First-principles data

crystal	space group	theory	result
Ac2KS6U	#146	r2SCAN+rVV10	electrons per atom (filled shells, U 5f) 2.8; band centre from the valence band top (filled shells, U 5f) -0.88 eV; electrons per atom (filled shells, S 3p) 4.6; band centre from the valence band top (filled shells, S 3p) -1.82 eV
TbYO<sub>2</sub>Te	P2<sub>1</sub>/m	DFT-r2SCAN	electrons per atom (filled shells, Tb 5d) 1.4; band centre from the valence band top (filled shells, Tb 5d) -4.02 eV; electrons per atom (filled shells, Y 4d) 1.4; band centre from the valence band top (filled shells, Y 4d) -3.92 eV; electrons per atom (filled shells, O 2p) 4.9; band centre from the valence band top (filled shells, O 2p) -4.06 eV
Ni(VO)2(PO4)2·4H2O	I4/m	r2SCAN+U	electrons per atom (filled shells, Ni 3d) 8.2; band centre from the valence band top (filled shells, Ni 3d) -3.21 eV; electrons per atom (filled shells, V 3d) 3.0; band centre from the valence band top (filled shells, V 3d) -3.54 eV; electrons per atom (filled shells, H 1s) 0.4; band centre from the valence band top (filled shells, H 1s) -8.11 eV
CuC2O4·3H2O	Pcca	r2SCAN+U+rVV10	electrons per atom (filled shells, O 2p) 4.9; band centre from the valence band top (filled shells, O 2p) -4.32 eV
SiTe<sub>2</sub>	P2<sub>1</sub>/c	r2SCAN+rVV10	electrons per atom (filled shells, Si 3p) 2.5; electrons per atom (filled shells, Te 5s) 1.8; band centre from the valence band top (filled shells, Te 5s) -10.71 eV; electrons per atom (filled shells, Te 5p) 4.2; band centre from the valence band top (filled shells, Te 5p) -2.32 eV
ScZrAl2	Cmmm	DFT-r2SCAN	electrons per atom (filled shells, Sc 3d) 1.9; band centre from the Fermi level (filled shells, Sc 3d) -1.62 eV; electrons per atom (filled shells, Zr 4d) 3.2; band centre from the Fermi level (filled shells, Zr 4d) -1.76 eV; electrons per atom (filled shells, Al 3p) 2.3; band centre from the Fermi level (filled shells, Al 3p) -2.59 eV
Hf6IrBi2	P-62m	DFT-r2SCAN	electrons per atom (filled shells, Hf 5d) 3.1; band centre from the Fermi level (filled shells, Hf 5d) -2.07 eV; electrons per atom (filled shells, Ir 5d) 7.8; band centre from the Fermi level (filled shells, Ir 5d) -3.62 eV; electrons per atom (filled shells, Bi 6s) 1.5; band centre from the Fermi level (filled shells, Bi 6s) -12.10 eV
Ba<sub>2</sub>PdPt<sub>2</sub>	Immm	DFT-r2SCAN	electrons per atom (filled shells, Ba 5p) 6.0; band centre from the Fermi level (filled shells, Ba 5p) -13.67 eV; electrons per atom (filled shells, Pd 4d) 9.5; band centre from the Fermi level (filled shells, Pd 4d) -2.47 eV; electrons per atom (filled shells, Pt 5d) 9.3; band centre from the Fermi level (filled shells, Pt 5d) -2.73 eV
Li<sub>2</sub>CrPoO<sub>6</sub>	R3	DFT-r2SCAN	electrons per atom (filled shells, Cr 3d) 3.9; band centre from the valence band top (filled shells, Cr 3d) -4.27 eV; electrons per atom (filled shells, Po 6p) 1.7; band centre from the valence band top (filled shells, Po 6p) -4.02 eV; electrons per atom (filled shells, O 2p) 4.9; band centre from the valence band top (filled shells, O 2p) -2.58 eV
Sr<sub>2</sub>ScPt<sub>4</sub>Sn<sub>3</sub>	P-4m2	DFT-r2SCAN	electrons per atom (filled shells, Sn 5p) 3.1; band centre from the Fermi level (filled shells, Sn 5p) -3.21 eV
Ta<sub>7</sub>Nb<sub>2</sub>Pd	P-1	DFT-r2SCAN	electrons per atom (filled shells, Ta 5d) 4.0; band centre from the Fermi level (filled shells, Ta 5d) -1.87 eV; electrons per atom (filled shells, Nb 4d) 4.3; band centre from the Fermi level (filled shells, Nb 4d) -1.73 eV; electrons per atom (filled shells, Pd 4d) 9.1; band centre from the Fermi level (filled shells, Pd 4d) -3.86 eV
Co3(N2H4)2(N3)6	P21/c	DFT-r2SCAN	electrons per atom (filled shells, Co 3d) 7.3; band centre from the valence band top (filled shells, Co 3d) -2.09 eV; electrons per atom (filled shells, N 2p) 3.4; band centre from the valence band top (filled shells, N 2p) -5.75 eV; electrons per atom (filled shells, H 1s) 0.4; band centre from the valence band top (filled shells, H 1s) -7.88 eV
MgRhSn	P-62m	DFT-r2SCAN	electrons per atom (filled shells, Rh 4d) 8.7; band centre from the Fermi level (filled shells, Rh 4d) -2.32 eV; electrons per atom (filled shells, Sn 5s) 1.5; band centre from the Fermi level (filled shells, Sn 5s) -7.81 eV; electrons per atom (filled shells, Sn 5p) 3.0; band centre from the Fermi level (filled shells, Sn 5p) -3.41 eV
CaNb<sub>4</sub>O<sub>6</sub>	P4/mmm	DFT-r2SCAN	electrons per atom (filled shells, Nb 4d) 3.4; band centre from the Fermi level (filled shells, Nb 4d) -3.82 eV; electrons per atom (filled shells, O 2p) 4.9; band centre from the Fermi level (filled shells, O 2p) -6.04 eV
Nd<sub>3</sub>Co<sub>3</sub>Ga	Cmcm	DFT-r2SCAN	electrons per atom (filled shells, Nd 5d) 2.3; band centre from the Fermi level (filled shells, Nd 5d) -1.88 eV; electrons per atom (filled shells, Co 3d) 7.8; band centre from the Fermi level (filled shells, Co 3d) -2.15 eV; electrons per atom (filled shells, Ga 4s) 1.2; band centre from the Fermi level (filled shells, Ga 4s) -6.81 eV
Pr<sub>2</sub>Rh<sub>3</sub>Ge<sub>5</sub>	Ibam	DFT-r2SCAN	electrons per atom (filled shells, Pr 5d) 2.3; band centre from the Fermi level (filled shells, Pr 5d) -2.65 eV; electrons per atom (filled shells, Rh 4d) 8.4; band centre from the Fermi level (filled shells, Rh 4d) -2.84 eV; electrons per atom (filled shells, Ge 4s) 1.4; band centre from the Fermi level (filled shells, Ge 4s) -8.98 eV